With vdW-DF-cx, we obtain for Cr2NbO8Ti (C222) an electronic density of states near the Fermi level (within about 0.4 eV) of 0.285 states/eV per atom, a degree of spin polarisation around EF of 98.83 % and a largest local magnetic moment (spin contribution) of 2.345 μ_B. Calculations on chalcopyrite MgSiAs2 (I-42d) with DFT-HSE06 yield a V/N of 23.3 A^3/atom. With DFT-HSE06, we obtain for Cs3Rb2AuSbP (R3m) a V/N of 40.4 A^3/atom. Calculations on famatinite Cu3S4Sb (I-42m) (uniaxially strained by -1.6% along [110]) with DFT-PBEsol yield an electronic density of states near the Fermi level (within about 0.2 eV) of 0.248 states/eV per atom, a strain energy Es of 1.218 meV per atom and a uniaxial tensile stress (negative in compression) of -1.227 GPa. With DFT-PBEsol, we obtain for C3Hf5SiTa (P3m1) an electronic density of states near the Fermi level (within about 0.2 eV) of 0.487 states/eV per atom. Calculations on AuCNO (Cmcm) with optB86b-vdW+U yield an effective mass of electrons of 0.78 m₀. With DFT-PBEsol, we obtain for cesium vanadium trichloride (P6_3/mmc) (remark: doubtful: the run may have ended in a false, metastable or unconverged electronic or spin state) a magnetic moment of 0.45 μB per atom. Calculations on Cd2MgSe4Sn (Imm2) with vdW-DF yield an electronic density of states near the Fermi level (within about 0.2 eV) of 0.106 states/eV per atom. With BEEF-vdW, we obtain for AuMg3Rh4 (P4/mmm) an electronic density of states near the Fermi level (within about 0.4 eV) of 0.875 states/eV per atom. Calculations on Al2CdGeO5 (P3m1) with r2SCAN+rVV10 yield a formation enthalpy of -2.07 eV/atom. With M11-L, we obtain for Ga4Al4P5As3 (Pmm2) a median photon energy of the optical transitions of 4.776 eV. With DFT (LDA), we obtain for C6H4BrNO (P2_1) (1 GPa) a theoretical minimum direct energy gap of 0.578 eV.